Computed values

With PBEsol+SOC, we obtain for In3NAs2 in P3m1, #156 a density of states within about 0.2 eV of the Fermi level of 0.123 states/eV per atom.
With r2SCAN+rVV10, we obtain for Ag2InGaSe2Te2 in C2, #5 (+3% biaxial strain in the (001) plane, other dimensions held) a theoretical band gap of 0.51 eV.